Calculated properties

crystal & space group & method & result \\
\hline
hexagonal Y-Rh compound YRh & #194 & r2SCAN & density 7.217 g/cm³; mean distance to the nearest neighbour 2.823 Å; lattice constant a 4.204 Å; lattice constant c 5.768 Å \\
monoclinic CaMn₂Sb₂ (calcium manganese antimonide) & #11 & PBEsol & density 6.276 g/cm³; mean distance to the nearest neighbour 2.644 Å; lattice constant a 7.093 Å; lattice constant b 4.092 Å; lattice constant c 7.178 Å; β of the conventional cell 91.89 ° \\
monoclinic SrMg₄S₂O₃ & #8 & r2SCAN & density 3.081 g/cm³; mean distance to the nearest neighbour 2.115 Å; lattice constant a 13.32 Å; lattice constant b 3.559 Å; lattice constant c 9.042 Å; β of the conventional cell 131.7 ° \\
VWSe2Te2 & P3m1 & r2SCAN+rVV10 & density 7.747 g/cm³; mean distance to the nearest neighbour 2.581 Å; lattice constant a 3.443 Å; lattice constant c 13.53 Å; mean distance from the V site to its 6 nearest neighbours 2.592 Å \\